Relaxed structures from a DFT study of interstitial Co at the 90° Shockley partial in Ge (Fd-3m)

They can include metastable forms and reference structures, such as a clean host or a free molecule. Learned potentials proposed many of the starting structures, and made any amorphous part.

The host after the guest has left (Ge576), relaxed in r2SCAN:
576
Lattice="19.6782 -19.7375 0.0104 21.9969 19.7375 -0.0297 0 0 16.0607" pbc="T T T"
Ge 20.504 -16.86 0.047
Ge 22.783 -16.015 0.036
Ge 15.729 -13.579 0.027
Ge 22.692 -13.558 0.022
Ge 18.045 -12.743 0.029
Ge 24.972 -12.689 0.012
Ge 10.991 -10.264 0.035
Ge 18.017 -10.274 0.019
Ge 24.952 -10.247 0.001
Ge 13.338 -9.451 0.006
Ge 20.34 -9.455 0.013
Ge 20.374 -6.992 0.008
Ge 15.731 -6.16 0.008
Ge 22.7 -6.169 -0.002
Ge 8.609 -6.135 0.022
Ge 8.527 -3.66 0.015
Ge 15.834 -3.691 0.005
Ge 22.806 -3.707 -0.006
Ge 18.207 -2.883 -0.001
Ge 18.517 -0.43 0.005
Ge 7.667 2.92 0.009
Ge 21.145 2.864 -0.007
Ge 14.351 3.017 0.016
Ge 30.579 3.613 0.025
Ge 23.491 3.697 -0.011
Ge 37.818 3.683 0.013
Ge 16.655 3.76 -0.002
Ge 30.627 6.113 0.008
Ge 16.717 6.197 0
Ge 23.604 6.157 -0.006
Ge 19.025 6.994 -0.006
Ge 25.943 6.975 -0.005
Ge 32.968 6.98 0.016
Ge 19.051 9.439 0.001
Ge 25.979 9.443 0.002
Ge 14.46 10.267 0.004
Ge 21.36 10.251 0.006
Ge 28.309 10.267 0.014
Ge 14.447 12.706 0.026
Ge 21.336 12.7 0.025
Ge 28.288 12.745 0.009
Ge 16.753 13.473 -0.017
Ge 23.632 13.55 0.012
Ge 23.546 16.009 0.027
Ge 18.945 16.831 0.026
Ge 3.845 -2.88 0.052
Ge 31.972 -2.914 0.057
Ge 3.541 -0.414 0.142
Ge 38.459 -0.423 0.09
Ge 1.2 0.419 0.127
Ge 7.945 0.452 0.093
Ge 13.919 0.64 0.277
Ge 32.644 -0.563 0.439
Ge 11.6 0.652 1.311
Ge 34.892 -0.637 1.598
Ge 11.036 3.004 1.847
Ge 12.234 -3.575 1.885
Ge 28.848 -0.446 1.896
Ge 24.337 0.401 1.917
Ge 8.713 7.072 1.937
Ge 19.23 -13.558 2.035
Ge 26.12 -13.523 2.005
Ge 14.5 -12.801 2.03
Ge 21.533 -12.731 2.027
Ge 14.498 -10.302 2.019
Ge 21.503 -10.274 2.017
Ge 28.38 -10.243 1.975
Ge 16.837 -9.467 2.028
Ge 30.695 -9.486 1.987
Ge 9.827 -9.415 2.041
Ge 23.808 -9.439 2.011
Ge 30.694 -7.064 1.983
Ge 16.874 -6.987 2.027
Ge 23.843 -6.987 2.002
Ge 9.839 -6.91 2.028
Ge 19.22 -6.174 2.018
Ge 26.157 -6.167 1.986
Ge 12.197 -6.08 1.954
Ge 19.328 -3.707 2.017
Ge 26.26 -3.714 1.977
Ge 35.25 -3.024 1.971
Ge 21.678 -2.882 1.999
Ge 28.58 -2.907 1.996
Ge 14.678 -2.818 1.991
Ge 21.965 -0.427 1.978
Ge 17.485 0.42 2.035
Ge 4.26 2.888 2.041
Ge 17.712 2.877 2.01
Ge 24.647 2.854 1.981
Ge 34.174 3.51 1.972
Ge 27.035 3.647 1.974
Ge 20.034 3.698 2.004
Ge 6.504 3.773 1.995
Ge 13.266 3.899 1.997
Ge 34.156 6.046 1.983
Ge 27.118 6.129 1.989
Ge 20.141 6.155 2.004
Ge 13.294 6.305 2.005
Ge 29.476 6.933 2.034
Ge 15.603 7.038 2.004
Ge 22.463 6.98 2.005
Ge 22.503 9.438 2.016
Ge 29.5 9.437 2.019
Ge 15.609 9.468 2.011
Ge 17.909 10.267 2.009
Ge 24.82 10.275 2.01
Ge 17.88 12.707 2.015
Ge 24.8 12.74 2.022
Ge 20.166 13.541 2.02
Ge 27.117 13.582 2.021
Ge 20.077 15.992 2.03
Ge 22.35 16.84 2.03
Ge 17.039 -16.856 2.06
Ge 19.333 -16.015 2.051
Ge 32.976 -6.246 2.06
Ge 32.964 -3.809 2.095
Ge 5.04 -3.688 2.064
Ge 7.359 -2.821 2.065
Ge 15.171 -0.386 2.087
Ge 4.688 0.441 2.145
Ge 39.421 0.428 2.124
Ge 31.708 2.776 2.072
Ge 22.056 19.304 2.076
Ge 7.093 -0.35 2.229
Ge 31.173 0.351 2.244
Ge 11.732 -0.352 3.616
Ge 35.781 0.349 3.811
Ge 11.131 -2.761 3.921
Ge 27.689 0.378 3.881
Ge 9.879 3.855 3.869
Ge 9.866 6.278 3.922
Ge 15.718 -13.585 4.04
Ge 22.682 -13.561 4.038
Ge 18.04 -12.754 4.04
Ge 24.971 -12.73 4.024
Ge 11.002 -10.304 4.029
Ge 18.018 -10.287 4.031
Ge 24.937 -10.286 4.015
Ge 20.341 -9.464 4.025
Ge 27.231 -9.467 3.991
Ge 13.332 -9.434 4.018
Ge 20.38 -7.001 4.017
Ge 27.239 -7.04 3.994
Ge 13.351 -6.927 3.994
Ge 29.55 -6.308 3.989
Ge 22.702 -6.17 4.008
Ge 15.713 -6.134 4.032
Ge 8.68 -6.042 4.045
Ge 29.584 -3.903 3.989
Ge 36.335 -3.76 4.037
Ge 15.789 -3.652 4.037
Ge 22.813 -3.713 3.997
Ge 8.671 -3.523 4.043
Ge 18.184 -2.869 4.026
Ge 25.139 -2.888 3.98
Ge 25.369 -0.432 3.951
Ge 38.186 -0.445 4.031
Ge 20.868 0.406 4.019
Ge 28.159 2.812 4.008
Ge 35.477 2.82 3.974
Ge 14.288 2.909 3.981
Ge 21.159 2.859 4.003
Ge 7.612 3.019 4.031
Ge 16.6 3.711 4.012
Ge 23.505 3.688 3.991
Ge 37.798 3.683 4.02
Ge 16.692 6.166 4.011
Ge 23.618 6.153 4.001
Ge 32.993 6.918 4.004
Ge 19.004 6.978 4.01
Ge 25.958 6.978 3.995
Ge 12.155 7.074 4.009
Ge 19.034 9.43 4.015
Ge 12.15 9.494 4.009
Ge 26 9.458 4.008
Ge 14.461 10.258 4.021
Ge 21.339 10.262 4.018
Ge 28.335 10.302 4.017
Ge 14.444 12.685 4.043
Ge 21.308 12.719 4.03
Ge 28.339 12.798 4.019
Ge 16.719 13.531 4.017
Ge 23.609 13.55 4.026
Ge 23.508 16.007 4.038
Ge 18.91 16.84 4.028
Ge 20.499 -16.854 4.066
Ge 22.779 -16.012 4.056
Ge 31.815 -3.006 4.132
Ge 3.801 -2.884 4.061
Ge 3.475 -0.421 4.089
Ge 18.496 -0.415 4.08
Ge 1.146 0.423 4.095
Ge 14.028 0.447 4.066
Ge 30.601 3.57 4.115
Ge 30.637 6.078 4.065
Ge 8.04 0.632 4.332
Ge 31.27 -0.645 4.596
Ge 10.354 0.642 5.357
Ge 28.946 -0.643 5.687
Ge 10.917 2.984 5.877
Ge 26.112 -13.514 6.048
Ge 14.542 -12.749 6.048
Ge 21.515 -12.749 6.047
Ge 14.521 -10.269 6.027
Ge 21.487 -10.291 6.037
Ge 28.38 -10.261 5.995
Ge 16.856 -9.453 6.037
Ge 23.792 -9.462 6.022
Ge 30.681 -9.462 6.026
Ge 9.831 -9.435 6.034
Ge 16.891 -6.983 6.028
Ge 23.819 -7.013 6.018
Ge 30.678 -7.041 6.026
Ge 9.842 -6.931 6.04
Ge 19.234 -6.173 6.024
Ge 26.126 -6.206 6.003
Ge 12.192 -6.092 6.018
Ge 26.193 -3.767 5.995
Ge 19.347 -3.711 6.018
Ge 12.223 -3.588 5.993
Ge 28.499 -3.02 5.97
Ge 21.697 -2.882 6.008
Ge 35.17 -2.905 6.028
Ge 7.317 -2.814 6.039
Ge 21.986 -0.43 6.013
Ge 34.889 -0.432 5.978
Ge 24.32 0.413 5.978
Ge 17.698 2.869 6.021
Ge 24.629 2.866 6.003
Ge 13.227 3.744 5.997
Ge 20.032 3.684 6.007
Ge 26.998 3.684 5.993
Ge 34.294 3.663 6.019
Ge 20.142 6.142 6.008
Ge 34.216 6.142 6.015
Ge 13.262 6.19 6.001
Ge 27.103 6.153 6.007
Ge 8.723 7.044 5.958
Ge 15.568 6.994 6.018
Ge 22.464 6.971 6.007
Ge 29.455 6.967 6.035
Ge 15.588 9.436 6.028
Ge 22.502 9.431 6.013
Ge 29.493 9.456 6.026
Ge 17.888 10.256 6.018
Ge 24.819 10.263 6.016
Ge 17.857 12.705 6.022
Ge 24.793 12.73 6.024
Ge 20.144 13.55 6.032
Ge 27.107 13.568 6.023
Ge 20.049 16.009 6.048
Ge 22.331 16.847 6.044
Ge 16.992 -16.868 6.078
Ge 19.299 -16.038 6.071
Ge 19.209 -13.575 6.056
Ge 32.978 -6.265 6.064
Ge 32.956 -3.843 6.104
Ge 5.019 -3.705 6.05
Ge 14.634 -2.817 6.071
Ge 4.479 0.431 6.124
Ge 17.316 0.425 6.089
Ge 39.299 0.403 6.075
Ge 31.969 2.798 6.11
Ge 4.251 2.897 6.057
Ge 6.505 3.789 6.059
Ge 22.002 19.31 6.057
Ge 6.79 -0.38 6.165
Ge 14.89 -0.348 6.204
Ge 32.586 0.379 6.364
Ge 10.229 -0.39 7.633
Ge 27.93 0.343 7.787
Ge 10.853 -2.802 7.925
Ge 25.511 -0.439 7.922
Ge 9.883 3.842 7.917
Ge 24.956 -12.704 8.046
Ge 10.996 -10.278 8.044
Ge 24.936 -10.262 8.035
Ge 13.34 -9.457 8.036
Ge 20.337 -9.458 8.045
Ge 27.238 -9.446 8.004
Ge 13.377 -6.967 8.01
Ge 20.374 -6.995 8.039
Ge 27.26 -7.008 8.013
Ge 15.732 -6.163 8.038
Ge 22.7 -6.171 8.028
Ge 29.564 -6.209 8.03
Ge 8.611 -6.138 8.046
Ge 29.592 -3.768 8.027
Ge 36.294 -3.76 8.039
Ge 8.53 -3.663 8.041
Ge 15.836 -3.692 8.034
Ge 22.809 -3.709 8.022
Ge 18.21 -2.884 8.027
Ge 25.143 -2.884 8.004
Ge 18.521 -0.431 8.031
Ge 20.856 0.409 8.002
Ge 28.19 2.811 7.958
Ge 7.667 2.918 8.039
Ge 21.148 2.86 8.019
Ge 14.352 3.018 8.045
Ge 30.593 3.597 8.033
Ge 23.493 3.693 8.012
Ge 16.654 3.762 8.026
Ge 30.634 6.1 8.026
Ge 16.715 6.198 8.025
Ge 23.606 6.154 8.018
Ge 9.859 6.263 7.966
Ge 12.159 7.036 8.004
Ge 19.026 6.987 8.013
Ge 25.944 6.972 8.018
Ge 32.976 6.961 8.007
Ge 19.052 9.43 8.011
Ge 25.98 9.441 8.025
Ge 12.155 9.456 8.006
Ge 14.455 10.253 8.04
Ge 21.354 10.261 8.018
Ge 28.309 10.27 8.033
Ge 21.326 12.714 8.022
Ge 28.289 12.746 8.031
Ge 16.706 13.527 8.025
Ge 23.622 13.56 8.032
Ge 23.531 16.022 8.041
Ge 20.469 -16.871 8.089
Ge 22.757 -16.03 8.073
Ge 15.719 -13.575 8.071
Ge 22.674 -13.572 8.057
Ge 18.037 -12.747 8.066
Ge 18.014 -10.278 8.053
Ge 31.897 -3.025 8.145
Ge 3.831 -2.876 8.074
Ge 38.254 -0.451 8.126
Ge 35.941 0.4 8.054
Ge 7.954 0.452 8.124
Ge 35.486 2.848 8.054
Ge 37.802 3.692 8.072
Ge 14.428 12.685 8.068
Ge 18.879 16.824 8.059
Ge 3.454 -0.419 8.166
Ge 1.06 0.398 8.152
Ge 13.921 0.64 8.307
Ge 32.375 -0.673 8.618
Ge 11.603 0.65 9.343
Ge 12.236 -3.575 9.913
Ge 34.55 -0.58 9.865
Ge 28.742 -0.444 9.937
Ge 24.333 0.401 9.94
Ge 11.036 3.001 9.876
Ge 26.116 -13.529 10.035
Ge 28.373 -10.252 10.007
Ge 23.795 -9.452 10.045
Ge 30.688 -9.497 10.022
Ge 30.682 -7.079 10.023
Ge 23.829 -6.999 10.037
Ge 9.841 -6.914 10.049
Ge 19.219 -6.176 10.048
Ge 26.141 -6.178 10.023
Ge 12.197 -6.079 9.981
Ge 19.328 -3.708 10.046
Ge 26.235 -3.724 10.019
Ge 21.678 -2.882 10.027
Ge 28.545 -2.913 10.045
Ge 14.68 -2.817 10.019
Ge 21.963 -0.427 10.004
Ge 17.714 2.878 10.038
Ge 24.647 2.854 10.006
Ge 27.035 3.647 9.993
Ge 34.108 3.601 10.015
Ge 20.037 3.696 10.029
Ge 6.5 3.767 10.023
Ge 13.266 3.896 10.027
Ge 27.118 6.131 10.012
Ge 34.124 6.101 10.015
Ge 20.144 6.152 10.026
Ge 13.293 6.3 10.036
Ge 29.471 6.949 10.042
Ge 15.604 7.028 10.035
Ge 22.464 6.983 10.026
Ge 8.709 7.064 9.968
Ge 22.501 9.443 10.031
Ge 29.497 9.447 10.036
Ge 15.611 9.454 10.041
Ge 17.914 10.24 10.015
Ge 24.82 10.274 10.031
Ge 17.889 12.671 9.998
Ge 24.798 12.741 10.039
Ge 20.169 13.514 10.029
Ge 27.116 13.581 10.042
Ge 20.094 15.957 10.021
Ge 16.981 -16.907 10.125
Ge 19.289 -16.053 10.1
Ge 19.201 -13.588 10.074
Ge 14.486 -12.805 10.074
Ge 21.51 -12.753 10.063
Ge 14.495 -10.304 10.058
Ge 21.488 -10.292 10.05
Ge 16.832 -9.47 10.062
Ge 9.829 -9.42 10.055
Ge 16.873 -6.988 10.059
Ge 32.971 -6.286 10.113
Ge 5.036 -3.689 10.083
Ge 35.206 -2.96 10.09
Ge 7.357 -2.826 10.088
Ge 15.177 -0.386 10.115
Ge 4.67 0.433 10.145
Ge 17.491 0.42 10.061
Ge 31.668 2.781 10.106
Ge 4.256 2.882 10.066
Ge 22.348 16.837 10.053
Ge 21.92 19.286 10.136
Ge 32.959 -3.861 10.16
Ge 7.084 -0.356 10.243
Ge 39.203 0.351 10.227
Ge 31.021 0.365 10.354
Ge 11.738 -0.355 11.647
Ge 11.131 -2.764 11.948
Ge 27.63 0.389 11.934
Ge 9.88 3.852 11.898
Ge 24.936 -10.289 12.046
Ge 27.23 -9.468 12.023
Ge 20.367 -7.014 12.05
Ge 27.237 -7.041 12.029
Ge 13.349 -6.919 12.025
Ge 29.548 -6.304 12.026
Ge 22.689 -6.179 12.042
Ge 29.575 -3.9 12.034
Ge 36.425 -3.889 12.014
Ge 22.797 -3.72 12.032
Ge 25.118 -2.891 12.02
Ge 25.326 -0.431 11.994
Ge 28.136 2.823 12.042
Ge 14.289 2.906 12.011
Ge 21.159 2.864 12.034
Ge 16.602 3.707 12.042
Ge 23.507 3.692 12.018
Ge 16.695 6.16 12.042
Ge 23.617 6.159 12.028
Ge 9.867 6.275 11.952
Ge 19.008 6.969 12.034
Ge 25.959 6.98 12.021
Ge 32.972 6.962 12.042
Ge 12.154 7.067 12.041
Ge 19.042 9.418 12.032
Ge 12.152 9.485 12.041
Ge 25.998 9.459 12.034
Ge 21.345 10.251 12.042
Ge 28.334 10.302 12.043
Ge 21.318 12.705 12.049
Ge 28.336 12.797 12.045
Ge 16.754 13.433 12.008
Ge 23.616 13.54 12.048
Ge 20.506 -16.867 12.092
Ge 22.782 -16.017 12.082
Ge 15.67 -13.652 12.086
Ge 22.682 -13.566 12.067
Ge 18.002 -12.794 12.077
Ge 24.97 -12.732 12.053
Ge 10.991 -10.277 12.062
Ge 17.998 -10.314 12.064
Ge 20.324 -9.482 12.057
Ge 13.327 -9.423 12.051
Ge 15.713 -6.13 12.063
Ge 8.68 -6.048 12.07
Ge 15.79 -3.649 12.067
Ge 8.67 -3.528 12.068
Ge 3.807 -2.892 12.083
Ge 18.185 -2.866 12.055
Ge 3.483 -0.429 12.09
Ge 18.499 -0.413 12.11
Ge 1.158 0.409 12.085
Ge 14.034 0.444 12.095
Ge 20.871 0.409 12.05
Ge 35.288 2.878 12.056
Ge 7.614 3.015 12.057
Ge 30.558 3.638 12.121
Ge 37.715 3.581 12.082
Ge 30.615 6.127 12.081
Ge 14.465 10.233 12.059
Ge 14.461 12.653 12.079
Ge 23.516 15.995 12.058
Ge 19.013 16.702 12.076
Ge 31.802 -2.98 12.16
Ge 34.477 0.555 12.211
Ge 38.269 -0.648 12.347
Ge 8.044 0.628 12.347
Ge 31.145 -0.642 12.644
Ge 10.355 0.64 13.382
Ge 36.039 -0.649 13.557
Ge 28.874 -0.654 13.738
Ge 10.916 2.982 13.906
Ge 28.399 -10.243 14.024
Ge 23.813 -7.019 14.049
Ge 30.723 -7.004 14.05
Ge 26.118 -6.213 14.034
Ge 12.19 -6.087 14.05
Ge 26.173 -3.779 14.032
Ge 12.22 -3.585 14.024
Ge 28.471 -3.03 14.007
Ge 35.368 -2.981 13.992
Ge 21.689 -2.88 14.043
Ge 24.306 0.419 14.027
Ge 24.622 2.872 14.038
Ge 13.227 3.74 14.028
Ge 20.033 3.689 14.041
Ge 26.989 3.692 14.033
Ge 20.141 6.149 14.044
Ge 13.263 6.185 14.032
Ge 27.098 6.161 14.043
Ge 22.465 6.973 14.04
Ge 8.734 7.057 13.986
Ge 22.501 9.433 14.049
Ge 17.905 10.225 14.045
Ge 24.821 10.26 14.048
Ge 17.892 12.661 14.038
Ge 17.024 -16.918 14.101
Ge 19.313 -16.04 14.091
Ge 19.213 -13.58 14.083
Ge 26.123 -13.505 14.075
Ge 14.536 -12.736 14.082
Ge 21.518 -12.75 14.074
Ge 14.522 -10.258 14.056
Ge 21.485 -10.293 14.066
Ge 23.79 -9.465 14.052
Ge 9.826 -9.428 14.076
Ge 16.855 -9.449 14.067
Ge 30.704 -9.435 14.054
Ge 16.89 -6.979 14.058
Ge 9.838 -6.926 14.076
Ge 19.231 -6.172 14.055
Ge 33.032 -6.199 14.079
Ge 5.021 -3.71 14.081
Ge 19.342 -3.71 14.05
Ge 33.052 -3.747 14.095
Ge 7.32 -2.819 14.067
Ge 14.633 -2.815 14.101
Ge 21.976 -0.427 14.054
Ge 4.497 0.431 14.13
Ge 17.319 0.425 14.121
Ge 39.548 0.378 14.143
Ge 32.657 0.56 14.072
Ge 4.265 2.899 14.08
Ge 17.7 2.87 14.053
Ge 31.889 2.898 14.111
Ge 6.516 3.796 14.085
Ge 34.217 3.786 14.081
Ge 34.19 6.231 14.075
Ge 15.571 6.985 14.052
Ge 29.448 6.98 14.073
Ge 15.596 9.424 14.065
Ge 29.487 9.465 14.061
Ge 24.794 12.726 14.055
Ge 20.182 13.497 14.081
Ge 27.108 13.562 14.054
Ge 20.113 15.936 14.109
Ge 22.376 16.826 14.081
Ge 22.177 19.3 14.113
Ge 6.801 -0.382 14.179
Ge 14.893 -0.347 14.235
Ge 10.222 -0.388 15.662
Ge 27.933 0.347 15.844
Ge 36.165 0.374 15.821
Ge 9.883 3.845 15.947
Ge 27.256 -9.425 16.031
Ge 13.376 -6.963 16.041
Ge 27.287 -6.983 16.037
Ge 29.6 -6.171 16.048
Ge 36.391 -3.84 16.038
Ge 29.654 -3.721 16.034
Ge 25.138 -2.881 16.038
Ge 10.852 -2.799 15.957
Ge 25.512 -0.435 15.965
Ge 20.85 0.412 16.041
Ge 28.183 2.817 15.999
Ge 35.509 2.807 15.999
Ge 9.862 6.267 15.996
Ge 12.162 7.04 16.032
Ge 12.163 9.463 16.034
